ωB97M-V/SMD//B3LYP-D4 gives the aqueous cleavage of the Si-O bond of Si(OH)3-OAl(OH)3⁻ (a cluster model of a silicate of Al) by water (helped by H3PO4) (3 additional explicit H₂O, etchant at 1 mol L⁻¹, associative reaction path) (remark: this method missed its lab check; includes the metal's uptake of water; the metal may hold too few waters; forms with a further bridge, which can be much lower, were left out) a Gibbs energy of the reactant complex relative to the separated reactants (25 °C) of -5.1 kJ/mol, a Gibbs energy of the first transition state relative to the separated reactants (Si-O forms, 25 °C) of 67.5 kJ/mol, a Gibbs energy of the first intermediate relative to the separated reactants (adduct, 25 °C) of 58.1 kJ/mol, a Gibbs energy of the second intermediate relative to the separated reactants (adduct, 25 °C) of 46.9 kJ/mol, a Gibbs energy of the third transition state relative to the separated reactants (Si-O breaks, 25 °C) of 51.5 kJ/mol and a Gibbs energy of the product complex relative to the separated reactants (25 °C) of 3.6 kJ/mol.
r²SCAN-D4/SMD//B3LYP-D4 gives the aqueous Si(OH)3-GeH3 + HF2⁻ reaction (Si–Ge cleavage, SiGe cluster model) (3 additional explicit H₂O, etchant at 1 mol L⁻¹, associative reaction path) (remark: this method missed its lab check) a Gibbs energy of the reactant complex relative to the separated reactants (25 °C) of 3.3 kJ/mol, a Gibbs energy of the first transition state relative to the separated reactants (Si-F forms and H transfer, 25 °C) of 37.7 kJ/mol, a Gibbs energy of the first intermediate relative to the separated reactants (adduct, 25 °C) of 26.9 kJ/mol, a Gibbs energy of the second transition state relative to the separated reactants (Si-Ge breaks and H transfer, 25 °C) of 32.7 kJ/mol, a Gibbs energy of the second intermediate relative to the separated reactants (with the bond broken and a new group on the center, 25 °C) of 1.7 kJ/mol and a Gibbs energy of the product complex relative to the separated reactants (25 °C) of -102.7 kJ/mol.
ωB97M-V/C-PCM//B3LYP-D4 predicts that the Hf–O bond-breaking step in the wet etching of HfO2 (modeled by the Hf(OH)3-OHf(OH)3 cluster) by aqueous HO2⁻ with retention of the etchant's O–O bond (explicit solvation by 3 further H2O, 1 mol dm⁻³ etchant, mechanism in which the metal first coordinates the new ligand) (remark: this method missed its lab check; includes the metal's uptake of water; the metal may hold too few waters; forms with a further bridge, which can be much lower, were left out) has a Gibbs energy of the reactant complex relative to the separated reactants (25 °C) of -168.9 kJ/mol, a Gibbs energy of the first intermediate relative to the separated reactants (with the bond whole and a new group other than water on the metal, 25 °C) of -209.3 kJ/mol, a Gibbs energy of the second intermediate relative to the separated reactants (with the bond whole and a new group other than water on the metal, 25 °C) of -205.8 kJ/mol, a Gibbs energy of the third transition state relative to the separated reactants (Hf-O breaks, 25 °C) of -142.2 kJ/mol and a Gibbs energy of the product complex relative to the separated reactants (25 °C) of -153.8 kJ/mol.
PBE0-D3(BJ)/SMD//B3LYP-D4 predicts that the cleavage of the Si-N bond in Si(NHSiH3)2F-NHSiH3 (Si3N4 cluster model) by aqueous HF in the presence of H3PO4 (extra explicit H2O: 3, etchant: 1 mol/L, preassociated, mechanism: associative) (remark: this method missed its lab check) has a Gibbs energy of the reactant complex relative to the separated reactants (25 °C) of 11.9 kJ/mol, a Gibbs energy of the first transition state relative to the separated reactants (Si-F forms and H transfer, 25 °C) of 42.1 kJ/mol, a Gibbs energy of the first intermediate relative to the separated reactants (adduct, 25 °C) of -9.0 kJ/mol, a Gibbs energy of the second transition state relative to the separated reactants (2 H transfers, 25 °C) of 4.7 kJ/mol, a Gibbs energy of the second intermediate relative to the separated reactants (adduct, 25 °C) of -0.3 kJ/mol and a Gibbs energy of the third transition state relative to the separated reactants (Si-O forms, 25 °C) of 17.6 kJ/mol.
ωB97M-V/SMD//B3LYP-D4 gives wet-chemical oxidation of the Ge–Ge bond in the germanium model Ge(GeH3)3-GeH3 with aqueous H2O2 as the oxidant (one-step oxidation, [etchant] = 1 M, 3 extra explicit H2O) (remark: this method missed its lab check) a Gibbs energy of the reactant complex relative to the separated reactants (25 °C) of 26.5 kJ/mol and a Gibbs energy of the product complex relative to the separated reactants (25 °C) of -319.1 kJ/mol.
LC-ωPBE-D3(BJ)/SMD//B3LYP-D4 gives H2F3⁻-induced Ge–Ge cleavage of GeH2(GeH3)-GeH3 in water (cluster model for Ge) (direct mechanism with no adduct intermediate, 3 additional explicit waters, etchant concentration 1 mol/L) (remark: this method missed its lab check) a Gibbs energy of the reactant complex relative to the separated reactants (25 °C) of 28.5 kJ/mol, a Gibbs energy of the transition state relative to the separated reactants (Ge-F forms, Ge-Ge breaks and 3 H transfers, 25 °C) of 162.9 kJ/mol and a Gibbs energy of the product complex relative to the separated reactants (25 °C) of 41.7 kJ/mol.
PBE0-D3(BJ)/SMD//B3LYP-D4 gives the aqueous cleavage of the Si-Ge bond of Si(OSiH3)(GeH3)2-GeH3 (a cluster model of SiGe under its native oxide) by HF2⁻ (3 further explicit waters, etchant at 1 mol/L, associative path) (remark: this method missed its lab check) a Gibbs energy of the reactant complex relative to the separated reactants (25 °C) of 34.3 kJ/mol, a Gibbs energy of the first transition state relative to the separated reactants (Si-F forms and 2 H transfers, 25 °C) of 55.2 kJ/mol, a Gibbs energy of the first intermediate relative to the separated reactants (adduct, 25 °C) of 50.8 kJ/mol, a Gibbs energy of the second intermediate relative to the separated reactants (with the bond broken and a new group on the center, 25 °C) of 61.9 kJ/mol, a Gibbs energy of the third transition state relative to the separated reactants (Si-F forms and H transfer, 25 °C) of 72.7 kJ/mol and a Gibbs energy of the third intermediate relative to the separated reactants (with the bond broken and a new group on the center, 25 °C) of 66.1 kJ/mol.
ωB97M-V/C-PCM//B3LYP-D4 gives the wet-chemical oxidation of SiGe by aqueous peracetic acid as modeled at the Si-H bond of the Si(GeH3)(SiH3)2-H cluster (one-step oxidation, [etchant] = 1 M, 3 extra explicit H2O) (remark: this method missed its lab check) a Gibbs energy of the reactant complex relative to the separated reactants (25 °C) of 38.2 kJ/mol and a Gibbs energy of the product complex relative to the separated reactants (25 °C) of -375.2 kJ/mol.